| compound | symmetry | case | method | surface energy per unit area [J/m²] |
|---|---|---|---|---|
| Li3VO4 | Pmn21 | (010) surface | r2SCAN meta-GGA | 0.5 |
| Hf2TeBr2 | P63/mmc | (0001) surface | r2SCAN meta-GGA | 0.0 |
| tetragonal LiBa3Sc2InAs2O5 | I-4m2 | (116) face | r2SCAN meta-GGA | 1.0 |
| tetragonal Sr2TiVN4 | P4mm | (110) face | r2SCAN meta-GGA | 1.1 |